An ordered monolayer of the phosphonic acid C12H27O3P (R-PO(OH)2 → RPO3* + H2, R = dodecyl) on bare Ag(111) (3.97 molecules per nm², 2 per cell) was studied in optB88-vdW on rev-vdW-DF2 geometries (remark: this kind of calculation missed its lab check; such changes were mostly too negative; noisy by about 0.05 eV), where its coating-induced work function change equals 0.57 eV.
Within binary-encounter-Bethe (BEB) theory on Hartree-Fock orbitals with an ωB97M-V threshold, gaseous RhOF (name: fluorooxorhodium) (remark: not checked against measurements) is found to have a total EI cross section (12 eV) of 0.0714 Å².
An O atom (bonded to 1 Ga and 2 Zn; 2.86 Å from the defect) at interstitial H (charge -1; as H on metal; nearest metals Ga at 1.6 Å, Zn at 1.7 Å, Zn at 2.7 Å, Ga at 2.7 Å and Ga at 3.2 Å) in amorphous Ga-Zn oxide (Ga:Zn = 1:1) was studied in r2SCAN (remark: not checked against measurements; a learned potential made the glass; usually not the lowest form at this charge; includes a lasting rearrangement of the glass; without the cell's charged background, about 0.2 eV higher per unit of positive charge; with the core hole its sign may differ), where its initial-state O 1s core-level binding energy shift relative to the O average in the defect-free film equals 0.10 eV and its initial-state oxygen 1s core-electron binding energy minus that of the same atom without the defect equals 0.23 eV.
Within ωB97M-V/SMD//B3LYP-D4, the aqueous cleavage of the Si-O bond of Si(CH$_2$SiH$_3$)(OH)$_2$-OSiH$_3$ (a cluster model of a low-k film or a silane's monolayer) by HF$_2$⁻ (3 further explicit waters, etchant at 1 mol/L, associative path) (remark: this method missed its lab check) is found to have an activation free energy from the separated reactants to the first transition state (Si–F bond formation) at 25 °C of 53.2 kJ mol⁻¹, a Gibbs energy of the addition intermediate at 25 °C measured from the isolated reactants of 40.3 kJ mol⁻¹ and a ΔG(separated reactants → TS2) for Si–O bond cleavage with transfer of hydrogen at 25 °C of 54.2 kJ mol⁻¹.
The etch step *InF3 + *O + HF(g) + H2O(g) → *InF3-F + *O-H + H2O(g) (HF splitting its H-F bond over InF3 and O, with H2O as the proton's relay) on bixbyite-structure In$_2$O$_3$(111) after fluorination, 10.1 F·nm⁻² (at a site with one In that starts bonded to O at 2.09, O at 2.17, O at 2.29, F at 2.11, F at 2.16 and F at 2.24 Å, 1.78 nm² cell) was studied in r2SCAN+rVV10 (remark: one edge is a state of the slab's back; the surface has many forms, and lower ones may exist), where its slab valence band maximum (VBM) including surface states, relative to vacuum, before reaction equals -7.67 eV and its energy of the lowest unoccupied state of the initial slab, referenced to vacuum equals -6.16 eV.
a CuInP2S6-type monolayer of AgGaP2Se6 (relaxed from a polar start) was studied in LDA (remark: not checked against measurements; it has no polar well), where its valence-band maximum (VBM) vs. vacuum above the slab equals -5.509 eV and its conduction band minimum relative to the top vacuum level equals -4.519 eV.
the reaction Mo((CH3)3CN)(N(CH3)2)2* → Mo(N(CH3)2)2* + (CH3)3CN* on Mo/Si-terminated tetragonal MoSi2(110) was studied in rev-vdW-DF2 (remark: this method puts whole depositions too far uphill), where its ΔE$_r$ (each adsorbed species calculated separately) equals -0.57 eV.
Within r2SCAN, an O atom (bonded to 3 Ga; 3.20 Å from the defect) at interstitial H (charge -1; as H on metal; nearest metals Ga at 1.6 Å, Zn at 1.9 Å, Ga at 3.0 Å, Ga at 3.3 Å and Ga at 3.6 Å) in a-GaZnO (Ga:Zn = 2:1) (remark: such values missed their lab check; a learned potential made the glass; usually not the lowest form at this charge; includes a lasting rearrangement of the glass) is found to have a ¹⁷O quadrupole coupling constant (C_Q) of 5.43 MHz and an asymmetry parameter of the nuclear quadrupole interaction of 0.53.
CCHCC adsorbed on the Al/Cu-terminated (101) surface of θ-CuAl$_2$ was studied in rev-vdW-DF2, where its minimum bond length from adsorbed-species carbon to surface aluminum equals 1.98 Å, its minimum bond length from adsorbed-species carbon to surface copper equals 2.03 Å, its longest C–C bond in the adsorbed species equals 1.44 Å and its carbon–hydrogen bond length in the adsorbate equals 1.10 Å.
Within LAK on r2SCAN geometries, c-BN:O (F-43m) with O_N on 3.12% of N sites, 2.7×10²¹ cm⁻³ (periodic array of neutral dopants, at the undoped r2SCAN lattice, no spin-orbit coupling) (remark: the same calculation in HSE06 missed its lab check) is found to have an electron optical mass (pristine host, rigid-band model, same carrier concentration) of 0.450 m0 and an unscreened ħω_p (undoped host, rigid bands, same electron concentration) of 2.85 eV.
Within PBEsol, rock-salt MgO with 1 Nb for Mg and 3 Li for Mg in 16 formula units (lowest arrangement found, stress-free, space group Fmm2, pseudocubic axes a ≤ b ≤ c, single domain at 0 K and fixed strain) (remark: not checked against measurements; r2SCAN+rVV10 misses the rise in permittivity seen in real (Be,Mg)O films) is found to have a differential permittivity along c averaged over fields from −1 to +1 MV/cm of 14.2, an induced polarization along c at 1 MV/cm of 1.17 μC cm⁻² and a volumetric capacitive energy density at 1 MV cm⁻¹ along c of 0.58 J/cm³.
Within PBEsol, the A step (close-packed, with a square microfacet) on the (111) surface of Pt (Fm-3m) (unreconstructed, one layer high, from the vicinal (335) surface with terraces 8.8 Å wide) (remark: such dipoles came out smaller than the few measured ones) is found to have a step dipole per period along the edge (positive values lower the work function) of 0.076 D.
Within r2SCAN-D4//ωB97X-D3(BJ), the gas-phase dissociative electron attachment e⁻ + V(NtBu)I3 → VI3 + NtBu⁻ (remark: not checked against measurements; the double hybrid and the other functionals disagree) is found to have a reaction threshold energy from thermochemistry at 0 K of 4.01 eV.
Rh on Li's site in ferroelectric LiNbO3 (R3c) was studied in HSE06 (remark: this charge state isn't settled), where its minimum Rh–O interatomic distance in charge state +6 equals 1.86 Å, its magnitude of the Rh displacement from its lattice site for defect charge +6 equals 0.22 Å, its minimum Rh–O interatomic distance in charge state +4 equals 1.84 Å, its magnitude of the Rh displacement from its lattice site for defect charge +4 equals 0.22 Å, its minimum Rh–O interatomic distance in charge state +3 equals 1.95 Å and its magnitude of the Rh displacement from its lattice site for defect charge +3 equals 0.24 Å.
the reaction HI* → H* + I* on Mo(110) precovered with 1.1 PhMe per nm² (1.75 nm² cell) was studied in harmonic transition-state theory on optB88-vdW//rev-vdW-DF2 (remark: the same calculation in rev-vdW-DF2 missed its lab check on clean surfaces' barriers; any barrier to entering the layer is left out), where its base-10 logarithm of the reaction probability per incident gas molecule at 300 °C, if not blocked by the layer equals 0.0.
An In atom (bonded to 5 O; 3.94 Å from the defect) at an O vacancy with one H 3.8 Å away (charge -1; as H on metal; the missing O was bonded to 3 In and 1 Zn; the metals nearest to the vacant site are Zn at 1.8 Å, In at 1.8 Å, In at 2.2 Å, Zn at 2.9 Å and In at 3.2 Å) in amorphous In-Zn oxide (In:Zn = 2:1) was studied in HSE06 on r2SCAN geometries (remark: such values missed their lab check, which had only other elements; a learned potential made the glass; it may ionize in a larger cell; metals trap two of the electrons, and in HSE06 such forms are almost never as stable as charge +1), where its ¹¹⁵In quadrupolar coupling constant C_Q equals 342 MHz.